Calculated properties

| formula | symmetry | case | method | remark | result |
|---|---|---|---|---|---|
| MoSi2 | I4/mmm | C11b structure, in uniaxial strain normal to (100), lateral lattice held | RPBE | - | true stress at 1.2% tensile strain 4.45 GPa; true stress at 3% tensile strain 10.6 GPa; true stress at 6% tensile strain 19.3 GPa; true stress at 9% tensile strain 26.4 GPa; true stress at 12% tensile strain 32.0 GPa; true stress at 15% tensile strain 36.3 GPa |
| TiN | Fm-3m | in tension along [221], other stresses relaxed | RPBE | past the first instability in r2SCAN | true stress at 30% tensile strain 51.7 GPa; true stress at 32.5% tensile strain 51.3 GPa; true stress at 35% tensile strain 50.6 GPa |
| AlN | P63mc | ordered alloy with In on 1 of 8 Al sites, wurtzite structure, neutral Al7InN8 cell of symmetry P3m1, in tension along [0001], other stresses relaxed | r2SCAN meta-GGA | - | true stress at 1% tensile strain 3.35 GPa; true stress at 2.5% tensile strain 8.48 GPa; true stress at 5% tensile strain 16.9 GPa; true stress at 7.5% tensile strain 24.8 GPa; true stress at 10% tensile strain 31.5 GPa; true stress at 12.5% tensile strain 36.1 GPa |
| Cu | Fm-3m, #225 | one-dimensional strain normal to (100), laterally clamped | DFT (PBEsol) | past the first instability in r2SCAN | true stress at 18% tensile strain 23.5 GPa; true stress at 21% tensile strain 25.2 GPa; true stress at 24% tensile strain 26.6 GPa; true stress at 27% tensile strain 27.5 GPa; true stress at 30% tensile strain 28.0 GPa; true stress at 33% tensile strain 28.2 GPa |